DFT results

[PBEsol] tetragonal RbInTe2 [I4/mcm, no. 140], (101) facet, 5.6 Å film: specific surface energy = 0.14 J m⁻²
[CHGNet 0.3.0 (machine-learned potential)] monoclinic Ta3Ge5Si [C2, no. 5], (001) facet, 6.8 Å film: specific surface energy = 0.75 J m⁻²
[PBEsol] CaC2-II, (010) facet, 6.1 Å film: specific surface energy = 0.96 J m⁻²
[PBE] alpha-Ga2O3 [R-3c, no. 167], (0001) facet, 6.8 Å film: specific surface energy = 0.81 J m⁻²
[LDA] monoclinic ordered Zr0.5Ti0.5O2 [P2_1, no. 4], (100) facet, 14.5 Å film: specific surface energy = 1.58 J m⁻²
[PBE] tetragonal SrNi2As2 [I4/mmm, no. 139], (100) facet, 8.3 Å film: specific surface energy = 0.76 J m⁻²
[SevenNet-l3i5+D3(BJ) (machine-learned potential)] orthorhombic ordered Ge0.5Si0.5O2 [Pmn2_1, no. 31], (010) facet, 17.3 Å film: specific surface energy = 1.06 J m⁻²
[MACE-MPA-0 (machine-learned potential)] orthorhombic ordered InAs0.6Sb0.4 [Imm2, no. 44], (100) facet, 4.5 Å film: specific surface energy = 0.36 J m⁻²
[PBEsol] AuCu I, (110) facet, 6.1 Å film (remark: doubtful: it includes the strain energy of another functional's geometry): specific surface energy = 1.48 J m⁻²
[PET-OMat-S (machine-learned potential)] monoclinic PdNiSi2 [P2_1, no. 4], (001) facet, 4.6 Å film: specific surface energy = 0.64 J m⁻²
[PBE] trigonal Ta2N [P-3m1, no. 164], (10-10) facet, 10.8 Å film: specific surface energy = 2.99 J m⁻²
[SCAN] monoclinic HfO2, (001) facet, 10.5 Å film (remark: doubtful: it includes the strain energy of another functional's geometry): specific surface energy = 1.66 J m⁻²
[PET-OMat-S (machine-learned potential)] ZrTiSi2 [Pmn21], (100) surface, 3.7 Å film: specific surface energy = 1.85 J m⁻²
[PET-OMat-S (machine-learned potential)] GaAlN2 [P3m1], (11-20) surface, 4.7 Å film: specific surface energy = 2.02 J m⁻²
[revTPSS] vacancy-ordered double perovskite Cs2SnCl6, (111) facet, 18.6 Å film (remark: doubtful: it includes the strain energy of another functional's geometry): specific surface energy = 0.04 J m⁻²
[PBEsol] MgScGaO4 [R3m], (11-20) surface, 6.6 Å film: specific surface energy = 1.21 J m⁻²
[optB88-vdW] trigonal LiSbTe2 [P-3m1, no. 164], (10-10) facet, 7.4 Å film: specific surface energy = 0.36 J m⁻²
[PBE] monoclinic W2Mo5 [C2/m, no. 12], (001) facet, 5.2 Å film (remark: doubtful: it includes the strain energy of another functional's geometry): specific surface energy = 3.34 J m⁻²
[MACE-MPA-0 (machine-learned potential)] orthorhombic TiAl [Pmmm, no. 47], (110) facet, 9.5 Å film: specific surface energy = 1.27 J m⁻²
[PET-OMAD-S+D3(BJ) (machine-learned potential)] GaP, (110) facet, 7.8 Å film: specific surface energy = 1.18 J m⁻² [expt.: surface energy = 1.5 J/m² (single crystal, (110) face, indentation bend fracture)]
[PBEsol] monoclinic CoP2 [P2_1/c, no. 14], (010) facet, 11.1 Å film (remark: doubtful: it includes the strain energy of another functional's geometry): specific surface energy = 2.13 J m⁻²
[r²SCAN] zinc-blende AlP [F-43m], (110) surface, 3.9 Å film: specific surface energy = 0.82 J m⁻²
[MACE-MPA-0 (machine-learned potential)] orthorhombic CdPdO2 [Pmna, no. 53], (110) facet, 5.3 Å film: specific surface energy = 0.96 J m⁻²
[r²SCAN] trigonal CaTiO2Te [P3m1, no. 156], (11-20) facet, 7.3 Å film (remark: doubtful: it includes the strain energy of another functional's geometry): specific surface energy = 0.27 J m⁻²
[PBE+D3(BJ)] Ga2BAs3 [P3m1], (11-20) surface, 3.9 Å film (remark: doubtful: it includes the strain energy of another functional's geometry): specific surface energy = 0.59 J m⁻²
[MACE-MPA-0 (machine-learned potential)] IrPtGe2 [Pmn21], (100) surface, 7.3 Å film: specific surface energy = 1.28 J m⁻²
[PBEsol] orthorhombic PtPdSi2 [Pmn2_1, no. 31], (010) facet, 16.7 Å film: specific surface energy = 1.81 J m⁻²
[rev-vdW-DF2] orthorhombic HfTa2C3 [Cmcm, no. 63], (001) facet, 4.5 Å film (remark: doubtful: it includes the strain energy of another functional's geometry): specific surface energy = 2.19 J m⁻²
[PBEsol] monoclinic W2MoSiGe5 [C2, no. 5], (001) facet, 13.5 Å film: specific surface energy = 1.40 J m⁻²
[r²SCAN] ZnTe, (110) facet, 10.6 Å film (remark: doubtful: it includes the strain energy of another functional's geometry): specific surface energy = 0.32 J m⁻² [expt.: surface energy = 0.56 J/m² ((110) face, fracture energy, fracture experiments)]
[vdW-DF-cx] cubic BN [F-43m, no. 216], (110) facet, 5.1 Å film (remark: doubtful: it includes the strain energy of another functional's geometry): specific surface energy = 3.30 J m⁻²
[revPBE] L12 ScIn3, (111) facet, 12.9 Å film (remark: doubtful: it includes the strain energy of another functional's geometry): specific surface energy = 0.39 J m⁻²